Simulation summary

antiparallel bilayer of GaS in AbbA AccA stacking, site letters run upward through the stack, cations lowercase and anions uppercase by rev-vdW-DF2 (remark: not checked against measurements; sensitive to the choice of valence shells) -> energy relative to AbbA BaaB stacking 60.91 meV per unit cell, interlayer spacing between the facing atomic planes 3.738 Å
polar orthorhombic (Pca21) HfO2 with La on 6.25% of the cation sites and compensating vacancies on 1.56% of the O sites, (111) film at -2% biaxial strain, one quasi-random Hf30La2O63 cell, single domain, axis 1 the long one and 3 along the polarization as counted from fluorite by LDA (remark: not checked against measurements) -> elastic constant C44 93 GPa, elastic constant C55 92 GPa, elastic constant C66 128 GPa
Ru(C2H5)Cp(CO)2 adsorbed on Ru(0001) precovered with 7.5 NH per nm², cell cross-section 1.59 nm^2 by r²SCAN+rVV10//rev-vdW-DF2 (remark: the same calculation in rev-vdW-DF2 missed its lab check on clean surfaces) -> adsorption energy (negative if bound) -2.43 eV, change in adsorption energy from the clean surface (positive if weaker) 0.89 eV
gaseous SnI3, name: tin triiodide by CCSD(T)//ωB97X-D3(BJ) (remark: not checked against measurements; probably a little low, as the bonds to iodine come out too short) -> vertical electron affinity 3.15 eV, anion vertical detachment energy 4.06 eV
gaseous FeCpCl(CO)⁺, quartet, cation of: carbonylchloro(cyclopentadienyl)iron by ωB97M-V//ωB97X-D3(BJ) -> electronic energy of the doublet relative to the quartet 0.26 eV, electronic energy of the sextet relative to the quartet 0.59 eV
a-InGaZnO4 with OH coverage of 6.9 nm⁻², Cl atom (bonded to Ta, and to Zn of the surface) of intact adsorbed TaCl5, adsorbed at an areal density of 0.86/nm² by r²SCAN+rVV10 (remark: one small patch, and a learned potential made the glass; the surface is metastable, as it has a lower form; at best metastable, as a reacted form is lower; a bond of the surface opens) -> bond length Cl-Ta 2.63 Å, bond length Cl-Zn (to the surface) 2.31 Å, height above the adsorbate-free surface's top heavy atom 0.5 Å
monoclinic (P21/c) ZrO2 with La on 12.5% of the cation sites and compensating vacancies on 3.12% of the O sites, with the dopants filling adjacent cation planes in turn, normal to the polar phase's a axis, fully relaxed Zr28La4O62 supercell by r²SCAN+rVV10 -> mean static permittivity (at fixed strain) 21.6, lowest principal static permittivity (at fixed strain) 18.1, middle principal static permittivity (at fixed strain) 22.6, highest principal static permittivity (at fixed strain) 24.3
otherwise clean Si(001)-2×1 with its in-plane lattice constant strained by −3.0%, reaction SiH2* → SiH* + H* (decomposition of an adsorbed fragment; the group's H moves to a surface Si atom that is two bonds from its site) bridging the two atoms of one dimer (Si and Si), periodic surface cell, 2.22 nm² by rev-vdW-DF2//r²SCAN+rVV10 (remark: not checked against measurements) -> reaction energy (to the product, at the best site found) 0.05 eV
Li2MgIn (space group Fm-3m, No. 225) by r²SCAN (remark: not checked against measurements) -> share of the Fermi surface area (open sheets) 86 %, share of the Fermi surface area (closed hole pockets) 6 %, share of the Fermi surface area (closed electron pockets) 8 %
amorphous Al2O3 with 7.2×10¹⁴ OH/cm², reaction O-H* + Mo(NtBu)2(NMe2)2 → O-Mo(NtBu)2(NMe2)* + HNMe2 (Mo(NtBu)2(NMe2)2 = bis(tert-butylimido)bis(dimethylamido)molybdenum) at a full inhibitor layer of acetylacetone (enol) (bound by Hacac + OH* → C5H7O2* + H2O; 3.6 per nm²), simulation cell cross-section 1.11 nm² by r²SCAN+rVV10 (remark: not checked against measurements; a surface atom is drawn up, over an unknown barrier; an unconfirmed saddle; one patch of a glass that a learned potential made; the slab has a lower form) -> transition-state energy (relative to the separated reactants) 0.82 eV, shift of the transition-state energy by the inhibitor (inhibited less uninhibited surface, each at its best site) 2.00 eV
PtS2/Ga2S3 heterobilayer with polar α-In2Se3-type Ga2S3, (1×1)/(1×1) cell, lattice mismatch taken up by the polar layer, its dipole and fourfold-coordinated side facing PtS2 by HSE06-D3(BJ) on r²SCAN+rVV10 geometries (remark: not checked against measurements) -> electrostatic potential step (vacuum above minus below) 1.564 V
amorphous SiOCN with 11% H (modelled as Si40O40N18C10H14), reaction Si-O + H2O → Si-OH + H-O of one molecule with one Si-O bond, at one 1.67 Å bond picked for a low product, with the attacked Si bonded to 3 O and 1 C, and the leaving O to 2 Si at an angle of 172° to the bond by rev-vdW-DF2 on r²SCAN+rVV10 geometries (remark: the same calculation in r2SCAN+rVV10 missed its lab check on reaction energies; the glass is a bond-switching model) -> reaction energy (from the free gas and the empty glass, negative if favourable) -0.85 eV
3-atom Sn cluster on the bare AlN(10-10) surface, without surface reaction by rev-vdW-DF2 (remark: the same calculation in r2SCAN+rVV10 missed its lab check) -> energy of the heaped or upright form less the flat-lying form 1.21 eV
dissociation of adsorbed SiFI2 into SiI2* and F* on Si-terminated NbSi2(10-12) by harmonic transition-state theory on r²SCAN+rVV10//rev-vdW-DF2 (remark: the same calculation in rev-vdW-DF2 missed its lab check on barriers; the surface itself rearranges) -> log10 of the backward rate constant in s⁻¹ (300 °C, per site at unit coverages) 5.7
Al3Sc (space group Pm-3m, No. 221), H bound to the Al vacancy, 1 Al and 2 Sc around the H atom, energy to form the vacancy counted, H2 gas as the H source, removed Al placed in a pure Al reservoir by PBEsol on rescaled r²SCAN geometries (remark: not checked against measurements) -> solution energy (without zero-point energy) 1.53 eV, solution energy (with zero-point energy from r2SCAN) 1.55 eV
ethanethiol adsorbed on clean MgO(100), molecular adsorption, coverage 0.71 nm⁻² by r²SCAN+rVV10 -> net Bader charge on the adsorbate -0.09 e, vacuum level shift on adsorption 0.04 eV
electron-induced ion-pair dissociation of gaseous Mo(C6H6)(CO)2 into C6H6⁺ and Mo(CO)2⁻ by PBE0-D3(BJ)//ωB97X-D3(BJ) (remark: not checked against measurements) -> thermochemical threshold energy at 0 K 10.68 eV
Ti2AlC (space group P6_3/mmc, No. 194), B interstitial defect (B(i)), most favorable site, B 3-fold coordinated to Al, μ_B referenced to B2H6 consumed and H2 formed by r²SCAN+rVV10 on rescaled r²SCAN geometries (remark: not checked against measurements) -> solution energy (without zero-point energy) 0.22 eV, solution energy (with zero-point energy from r2SCAN) -0.15 eV
Sc2C3 (space group I-43d, No. 220) by optB88-vdW//rev-vdW-DF2 (remark: not checked against measurements; has imaginary modes) -> harmonic enthalpy of formation at 298 K -0.446 eV/atom
interstitial H in a non-crystalline In-Ga-Zn mixed oxide (In:Ga:Zn = 3:1:1 by moles of metal) by HSE06 (relaxed in HSE06) (remark: a learned potential made the glass; the activation energy is too high, to judge by measurements) -> standard deviation over samples of the long-range migration barrier from the deepest site (charge +1) 0.15 eV
the asymmetric 40.5° grain boundary (5 -14 3)/(-5 -13 6) (Σ23) in fcc Cu by r²SCAN (remark: not checked against measurements) -> grain boundary energy 1.05 J/m²
glassy TiO2, one Ar atom, passing through a ring of 5 Ti and 5 O at one periodic cell's bottleneck, centred 1.36 Å from the nearest atom of the undisturbed structure, closest contact 2.40 Å between Ar of the gas and O of the glass by transition-state theory on r²SCAN+rVV10 (remark: not checked against measurements; a learned potential made the glass; uncertain by an order of magnitude or more; a real film may be far more permeable) -> log10 of the permeability in mol/(m s Pa) (that cell's, dilute gas, 25 °C) -80.1, log10 of the permeability in mol/(m s Pa) (that cell's, dilute gas, 200 °C) -55.7, log10 of the permeability in mol/(m s Pa) (that cell's, dilute gas, 400 °C) -43.3
hydroxylated monoclinic HfO2(-111) surface (2.3 terminal OH/nm², 2.3 bridging OH/nm²), C atom (bonded to 2 H, C and Ru; one of 2 alike) of intact adsorbed tricarbonyl(2,3-dimethylbutadiene)ruthenium, adsorbed at an areal density of 0.76/nm² by r²SCAN+rVV10 -> bond length C-H 1.08 Å, bond length C-C 1.44 Å, bond length C-Ru 2.21 Å, height above the adsorbate-free surface's top heavy atom 4.3 Å
SrTiO3 (perovskite, 8 f.u. cell, 4 Ca in place of Sr), one quasi-random cell, (110) film clamped to the lattice of SrRuO3, space group P1, pseudocubic axes a ≤ b by r²SCAN+rVV10 (remark: this method missed its lab check; the perovskite cell's tilts and polarity may come from its cation order; functionals give different space groups; for one orientation of the dopants; the cell is polar, so this may be a frozen ferroelectric's response; r2SCAN+rVV10 missed a lab check of how strain shifts anatase's soft mode; omits the quantum motion that keeps real SrTiO3 non-polar) -> soft-mode frequency along a 41 cm-1, soft-mode frequency along b 129 cm-1, soft-mode frequency along c 41 cm-1, soft-mode share of the ionic permittivity along a 0.13, soft-mode share of the ionic permittivity along b 0.13, soft-mode share of the ionic permittivity along c 0.92
N atom transfer from adsorbed (CH3)3CN to the Si-terminated (112) surface of tetragonal WSi2, leaving CH3C(CH3)CH3* by harmonic transition-state theory on RPBE//rev-vdW-DF2 (remark: the saddle is mainly another motion than the bond's breaking) -> log10 of the forward rate constant in s⁻¹ (200 °C) 4.2, log10 of the forward rate constant in s⁻¹ (300 °C) 6.0, log10 of the forward rate constant in s⁻¹ (400 °C) 7.3, log10 of the backward rate constant in s⁻¹ (300 °C, per site at unit coverages) -2.6
low quartz (SiO2), Na interstitial defect (Na(i)), M_tot = 0 μ_B at q = +1, M_tot = 1 μ_B at q = 0 by r²SCAN (remark: one charge is never the lowest (negative U); this method missed its lab check) -> transition level above valence band (+1/0) 6.41 eV, transition level below conduction band (+1/0) 0.19 eV
Rh (space group Fm-3m), C-C pair (interstitial C), 108-site supercell, 4.07 Å apart, sharing 1 host neighbour, each C beside 6 Rh by RPBE on rescaled r²SCAN geometries (remark: not checked against measurements) -> binding energy (positive if they attract) -0.266 eV
Al3Nb (space group I4/mmm, No. 139), Cu dopant on an Al site (Cu(Al)), Al 2b site, D0_22 structure by LAK + defect scattering theory (remark: not checked against measurements; only the initial slope, as a whole at.% may add far less; may not be converged with the cell's size) -> residual resistivity in the dilute limit (averaged over directions) 115 μΩ cm per at.%
subsurface interstitial N under the Si-terminated ZrSi2(021) surface, axes c < a < b, 1.6 N atoms/nm², most stable site 2.58 to 5.16 Å deep by rev-vdW-DF2 (remark: this method missed its lab check on pure metals) -> absorption energy (N taken from gaseous NH3 minus 3/2 H2, negative if exothermic) 1.84 eV, energy relative to N on the surface 2.16 eV
gas-phase reaction Cr(CO)5(PEt3) → Cr(CO)4(PEt3) + CO by a collision-limit estimate on ωB97M(2)//PBE0-D3(BJ) (remark: not checked against measurements) -> log10 of an upper bound on the high-pressure rate constant in s⁻¹ (200 °C) -2.6, log10 of an upper bound on the high-pressure rate constant in s⁻¹ (300 °C) 1.1, log10 of an upper bound on the high-pressure rate constant in s⁻¹ (400 °C) 3.7
layer-ordered Ce-doped m-HfO2 (P21/c, 12.5% of cations, consecutive cation planes filled in turn normal to the polar phase's a direction), fully relaxed Hf28Ce4O64 supercell by LDA -> mean static permittivity (at fixed strain) 19.2, lowest principal static permittivity (at fixed strain) 15.9, middle principal static permittivity (at fixed strain) 19.7, highest principal static permittivity (at fixed strain) 21.9
amorphous mixed oxide of indium, gallium and zinc in the atomic proportions 1:1:4, O atom (neighbours Ga at 1.81 Å (which has 3 O), Zn at 1.99 Å (5 O), In at 2.12 Å (5 O); 2.75 Å from the defect) at an O vacancy holding two H (charge 0; as two H on metals; the missing O was bonded to 1 Ga and 2 Zn; nearest metals Zn at 1.8 Å, Zn at 1.9 Å, Ga at 2.4 Å, Zn at 3.3 Å and Ga at 3.3 Å) by HSE06 on r²SCAN geometries (remark: such values missed their lab check; a learned potential made the glass) -> quadrupole coupling C_Q of ¹⁷O -3.33 MHz, field-gradient asymmetry η 0.85